CuTi3Sn2(PO4)6 (space group P1); r2SCAN+U; net magnetic moment μ 0.0 Bohr magnetons per atom
intermetallic ZrIrCu4 (space group F-43m); DFT (r2SCAN); shortest Cu–Cu distance 2.40 Å; distance between the nearest iridium and copper atoms 2.83 Å; distance between the nearest zirconium and copper atoms 2.83 Å
C16H14Br2CuN2O4 (space group C2/c); r2SCAN+rVV10; b-axis hole mass m_h,b 1.1 m₀; hole effective mass m_h* at 2° to the [101] axis 39 m₀
lanthanum actinium neptunium oxide (LaAc2NpO8) (space group P2/m); hybrid DFT (HSE06); theoretical minimum vertical gap between the valence and conduction bands 2.31 eV; theoretical fundamental gap including spin–orbit effects 1.91 eV; theoretical direct band gap with SOC 2.10 eV
intermetallic Ca3Cu4Sn7 (space group C2/m); DFT (r2SCAN); Fermi-level DOS including spin-orbit effects 0.29 per eV per atom
CaPd3As2 (space group C2/m); DFT (r2SCAN); Ca 3d projected DOS at the Fermi level (states/eV per Ca atom) 0.20; Pd 4d projected DOS at the Fermi level (states/eV per Pd atom) 0.33; As 4s projected DOS at the Fermi level (states/eV per As atom) 0.036; As 4p projected DOS at the Fermi level (states/eV per As atom) 0.48
Ta5W4 (space group I4/mmm); DFT (r2SCAN); ω_p 5.85 eV; r.m.s. Fermi speed 5.25 ×10⁵ m/s; electrical resistivity times electron MFP 8.40 ×10⁻¹⁶ Ω m²; minimum plasma energy ħω_p 5.22 eV; ħω_p (max) 6.94 eV; ρ × λ (best axis) 6.03 ×10⁻¹⁶ Ω m²
palladium copper germanide (Pd8CuGe2) (space group Immm); DFT (r2SCAN); density of states at the Fermi energy 0.39 per eV per atom
C17H15NNiO5S (space group P-1); hybrid DFT (HSE06); theoretical minimum vertical gap between the valence and conduction bands 3.47 eV
Ag2HgGeTe4 (space group I-42m); hybrid DFT (HSE06); theoretical minimum vertical gap between the valence and conduction bands 0.23 eV; theoretical fundamental gap including spin–orbit effects 0.00 eV
MgGa2TeO6 (space group C2/c); DFT (r2SCAN); valence-band separation E_v1 − E_v2 0.00 eV
Ba3NF3 (space group P21/m); DFT (r2SCAN); elastic stiffness C46 0.6 GPa
copper cadmium iodide (Cu2CdI4) (space group P-42m); hybrid DFT (HSE06); theoretical band gap 2.4 eV
francium sodium molybdenum chloride (Fr2NaMoCl6) (space group Fm-3m); r2SCAN+U+rVV10; electric field gradient V_zz at Fr 0.009 ×10²¹ V/m²; EFG asymmetry parameter η at the Fr site 0.00; electric field gradient V_zz at Na 0.00 ×10²¹ V/m²; electric field gradient V_zz at Mo 0.00 ×10²¹ V/m²; electric field gradient V_zz at Cl 11.4 ×10²¹ V/m²; EFG asymmetry parameter η at the Cl site 0.00
calcium palladium silicide (Ca4Pd4Si3) (space group C2/c); DFT (r2SCAN); mean net atomic charge of Ca from Bader analysis 1.38 e; mean net atomic charge of Pd from Bader analysis -1.12 e; mean net atomic charge of Si from Bader analysis -0.34 e
La3CmO7 (space group Cmcm); hybrid DFT (HSE06); theoretical minimum vertical gap between the valence and conduction bands 1.19 eV; theoretical fundamental gap including spin–orbit effects 1.18 eV